Computed values

gas-phase abstraction Pt(MeCp)(CH3)3 + NH2 → Pt(MeCp)(CH2)(CH3)2 + NH3 | ωB97M-V//ωB97X-D3(BJ) | Eckart tunneling factor at the highest transition state (100 °C): 6.2 | Eckart tunneling factor at the highest transition state (200 °C): 3.2 | Eckart tunneling factor at the highest transition state (300 °C): 2.2 | Eckart tunneling factor at the highest transition state (400 °C): 1.8
vapor-phase ligand metathesis of MoCl5 with Zn(C2H5)2 giving Mo(C2H5)Cl4 and Zn(C2H5)Cl | ωB97M-V//ωB97X-D3(BJ) | Eckart tunneling factor at the highest transition state (100 °C): 1 | Eckart tunneling factor at the highest transition state (200 °C): 1 | Eckart tunneling factor at the highest transition state (300 °C): 1 | Eckart tunneling factor at the highest transition state (400 °C): 1